Simulation summary

We ran r²SCAN on ordered ZnSe0.2Te0.8 [R-3m] and found that its E_f is -0.27 eV per atom.
When ScPdAg [I4mm] is calculated with rev-vdW-DF2, the volume is 17.7 Å^3/atom.
When CsTl2I3 [P-3m1] is calculated with TM, the effective mass of electrons is 0.41 m_e.
We ran GGA-PBEsol on LaSeO [I4/mmm] and found that its volume is 21.6 Å^3/atom.
We ran r²SCAN on ordered InP0.8Sb0.2 [Cm] (uniaxial strain ε = +1% along [100]) and found that its longest P bond length in the first coordination shell is 2.595 Å and its average transverse strain is -0.233 %.
We ran BLYP on CoPdNi4 [Cmmm] (+2.25% biaxial strain in the (001) plane) and found that its magnetic moment per atom is 0.76 μ_B/atom.
When Co2HfGa [P4/mmm] (+3% biaxial strain in (001), no Poisson relaxation) is calculated with r²SCAN, the calculated band gap is 0.00 eV.
We ran r2SCAN+D3(BJ)-ATM on HfPt2Au [I4/mmm] and found that its calculated band gap is 0.00 eV.
We ran GGA-PBEsol on MgTl2SiS4 [I-42m] and found that its calculated band gap is 0.71 eV.
When Na2CaSnSTe3 [Cm] ((100) in-plane biaxial strain of +3%) is calculated with r²SCAN, the volume is 38.4 Å^3/atom.
When YIrP2 [I-4m2] (lattice parameters set to YNiP2 values) is calculated with PET-OMat-S (machine-learned potential), the lowest ω_opt(Γ) (< 0 if imaginary) is 88.58 1/cm.
When Ag2Ga2SSe3 [R3m] (on the lattice of In2Ga2SSe3) is calculated with HSE06+D3(BJ), the density of states within about 0.2 eV of the Fermi energy is 0.598 states/eV per atom.